Computed values

Experiment gives Si0.5Ge0.5 (alloy, amorphous) an optical gap of 1.43 eV (film, hydrogenated a-Si,Ge:H, about 50 at.% Ge, magnetron sputtered, Tauc plot). Calculations on zinc-blende SiGe (F-43m) with PBE yield a calculated widest gap near the Fermi level of 0.673 eV and a calculated gap between filled and empty levels of 0.673 eV.
Calculations on Si7C (P-43m) with GFN1-xTB (tight binding) yield a volume of 18.9 Å³ per atom.
With PBEsol, we obtain for TaNbC (P31m) a density of states within about 0.4 eV of the Fermi level of 0.425 states/eV per atom.
With HSE06@PBE, we obtain for NaLiO8Cl2 (Amm2) a calculated band gap of 7.49 eV.
Calculations on a sheet of Bi3SbTe6 (Cm) (2 layers) with LDA yield a mean electron mass of 0.08 electron masses.
With r2SCAN+rVV10, we obtain for Sr2TiRuO6 (P4/mmm) (remark: doubtful: it includes the strain energy of another functional's geometry) an energy of formation of -2.85 eV per atom.
With LDA, we obtain for the (010) surface of monoclinic ZrO2 (P21/c) (5.2 Å film) an ionization potential of 4.16 eV.
Calculations on In3AlGaP5 (Cm) with LDA yield a mean electron mass of 0.09 electron masses.
Calculations on MnVP2 (Pmn21) with PBE (remark: doubtful: it includes the strain energy of another functional's geometry) yield an energy of formation of -0.65 eV per atom.
Calculations on Sn3Si5 (R3) with SCAN (remark: doubtful: it includes the strain energy of another functional's geometry) yield an energy of formation of 0.35 eV per atom.
Calculations on the (001) face of NiBi2 (C2/m) (d_slab = 21.8 Å) with PBEsol (remark: doubtful: it includes the strain energy of another functional's geometry) yield a surface energy of 0.38 J/m².
When CdF2 (Fm-3m) is measured, a = 5.384 Å (before shock compression). Calculations on fluorite CdF2 (Fm-3m) with PBE yield a lattice constant a of 5.491 Å.